Calculated properties

VPBr in P63mc, hexagonal, isolated sheet, 1 layer thick | PBE+D3(BJ) | cleavage energy E_cl 0.68 J/m^2
Hg2PBr in R3m, rhombohedral, isolated sheet, 3 monolayers | PBE+D4 | cleavage energy E_cl 0.33 J/m^2